Calculated properties

At the LDA level, a neutral Ge vacancy (9-fold site) in Hf2TiNi4Ge4 (Immm) (33-atom cell) shows an electronic DOS in a window of about ±0.4 eV centered on the Fermi energy of 0.482 states/eV per atom. According to r2SCAN, wurtzite indium monobismuthide has an electronic DOS in a window of about ±0.2 eV centered on the Fermi energy of 0.044 states/eV per atom.